Calculations on the (La_Al + F_O) complex in α-Al2O3 (R-3c) with HSE06 yield a net spin moment at charge +2 of 1 μB, a net spin moment at charge +1 of 0 μB and a net spin moment at charge -1 of 0 μB.

With HSE06, we obtain for the (V_O + As_Si) complex in α-quartz SiO2 (remark: the host may rearrange around As_Si–v_O(+2); As_Si–v_O(+2) may not be converged) a net spin moment at charge +2 of 1 μB.